Simulation summary

Q: What does AK13 give for ordered KNa0.5Li0.5S (P-4m2, tetragonal)?
A: The average high-frequency dielectric constant is 2.813, the static refractive index n(0) averaged over directions is 1.677 and the Δn (ne − no) is -0.008.

Task: estimate the PBEsol result for Ba2CaMgSe6Zn2 (C2/m, monoclinic).
Answer: average high-frequency dielectric constant 6.458 and static refractive index n(0) averaged over directions 2.541

Task: estimate the r2SCAN result for Ba4ClI4Sb (Immm, orthorhombic) (remark: doubtful: differences from other cells or methods may come from unequal k-meshes, smearings or other settings).
Answer: average high-frequency dielectric constant 4.169

Task: estimate the PBEsol result for CdInGaSe2Te2 (C2) (+1.2% uniaxial strain along [001]) (remark: doubtful).
Answer: average high-frequency dielectric constant 9.009 and static refractive index n(0) averaged over directions 3.001

Task: estimate the PBEsol result for CdSe4SnZn (I-4, tetragonal) (remark: doubtful).
Answer: average high-frequency dielectric constant 8.753 and static refractive index n(0) averaged over directions 2.959

Q: What does PBEsol give for Al3CuP2S2 (P-4m2, tetragonal) (remark: doubtful)?
A: The average high-frequency dielectric constant is 7.650, the average κL at room temperature is 11.73 W m⁻¹ K⁻¹, the in-plane (⊥ c) lattice thermal conductivity at room temperature is 14.13 W m⁻¹ K⁻¹, the κL along the c axis at room temperature is 6.939 W m⁻¹ K⁻¹, the average lattice thermal conductivity of the isotopically pure crystal at room temperature is 11.78 W m⁻¹ K⁻¹ and the static refractive index n(0) averaged over directions is 2.766.

Task: estimate the N12 result for MgZn5Te6 (P3m1) (remark: doubtful).
Answer: average high-frequency dielectric constant 7.887 and static refractive index n(0) averaged over directions 2.808

Task: estimate the r2SCAN+D3(BJ) result for CdNaRbTe2 (I-4m2, tetragonal).
Answer: average high-frequency dielectric constant 5.433 and static refractive index n(0) averaged over directions 2.331

Task: estimate the N12 result for F3MgTl fluoroperovskite.
Answer: average high-frequency dielectric constant 2.992, static refractive index n(0) averaged over directions 1.730 and Δn (ne − no) 0.000

Q: What does r2SCAN+D3(BJ)-ATM give for ordered Sc0.4In0.2Ga0.4N (C2/m, monoclinic)?
A: The average high-frequency dielectric constant is 8.179 and the static refractive index n(0) averaged over directions is 2.860.

Task: estimate the PBEsol result for Cl2K (C2/m, monoclinic).
Answer: average high-frequency dielectric constant 3.074 and static refractive index n(0) averaged over directions 1.753

Task: estimate the PBEsol result for ordered In0.5Al0.5S (Pnma, orthorhombic) (remark: doubtful).
Answer: average high-frequency dielectric constant 9.357, average κL at room temperature 1.018 W m⁻¹ K⁻¹, average lattice thermal conductivity of the isotopically pure crystal at room temperature 1.021 W m⁻¹ K⁻¹ and static refractive index n(0) averaged over directions 3.059